Simulation summary

Within GFN1-xTB (tight binding), MoW₃Se₈ (space group Cmcm) is found to have a volume of 19.0 Å³/atom.